Computed values

CsKPdTe2 (cesium potassium palladium telluride) (space group Imm2) was studied in r²SCAN+rVV10 shifted to the HSE06 gap, where its calculated onset above band gap equals 1.00 eV, its onset of direct absorption at 10 per μm equals 2.27 eV, its direct absorption at 589 nm equals 0.33 per μm and its efficiency of an ideal solar cell 0.5 μm thick by direct absorption equals 8.8 %.